First-principles data

Q: What does r2SCAN on r2SCAN+rVV10 geometries give for a Cl atom (bonded to Si of the surface) of reacted SiHCl3 (split into Cl2H2OSi (with OH from the slab, with no bond to the surface) and Cl (on Si)) on Si(100)-2×1 surface saturated with H–Si–Si–OH dimers, all oriented the same way within a row (surface coverage 0.85 nm⁻²) (remark: other products may be lower)?
A: The Bader charge on Cl in the ground state is -0.76 e, the final-state partial charge on Cl from Bader analysis, including the charge of the core hole is -0.03 e and the change in adsorbate Bader electron population from the ground state to the core-hole state (overestimates electron transfer) is 0.23.